Calculated properties

Crystal, Space group, Case, Method, Remark, Surface energy γ [J/m^2]
tetragonal strontium dicarbide(110) surface, -, 5.8 Å thick, r²SCAN+D3(BJ), -, 0.49
cobalt distannide(101) surface, "I4/mcm, tetragonal", 4.2 Å thick, PBE, -, 0.77
Sc-Ag-Cd-Al compound ScAgCdAl, "F-43m, cubic", "(110) surface, 9.4 Å thick", PBEsol, -, 1.14
Cu-Al compound Cu3Al, "Pmmn, orthorhombic", "(100) surface, 6.4 Å thick", EAM (force field), -, 1.43
BeGeAs2(11-20) surface, "R3m, rhombohedral", 5.7 Å thick, SevenNet-l3i5 (machine-learned potential), -, 0.56
Co-Fe compound CoFe, "Cmmm, orthorhombic", "(010) surface, 15.9 Å thick", PBEsol, -, 2.65
Mn-Sn compound Mn3Sn, "P6_3/mmc, hexagonal", "(0001) surface, 6.4 Å thick", MACE-MPA-0 (machine-learned potential), -, 1.22
MgCdZnO3, Cm, "(010) surface, 10.0 Å film", PBEsol, -, 1.04
ordered HgS0.5Se0.5(11-20) surface, "P3m1, trigonal", 6.4 Å thick, PBEsol, -, 0.22
scandium aluminum nitride (Sc2AlN3), "P-3m1, trigonal", "(10-10) surface, 5.4 Å thick", PET-OMat-S (machine-learned potential), -, 2.35
L10 NiFe(110) surface, "P4/mmm, tetragonal", 8.7 Å thick, LDA, doubtful: it includes the strain energy of another functional's geometry, 3.03
WC-type niobium mononitride(11-20) surface, "P-6m2, hexagonal", 7.4 Å thick, PBE, -, 2.84
ordered MgS0.5Se0.5(110) surface, "P4/mmm, tetragonal", 8.0 Å thick, LDA, doubtful: it includes the strain energy of another functional's geometry, 0.59
ordered Cd0.5Zn0.5S0.5Se0.5(010) surface, "Pmc2_1, orthorhombic", 7.0 Å thick, LDA, doubtful: it includes the strain energy of another functional's geometry, 0.50
zincblende zinc sulphide(110) surface, -, 15.4 Å thick, PBE, -, 0.42
cadmium telluride(110) surface, -, 6.8 Å thick, r2SCAN, -, 0.29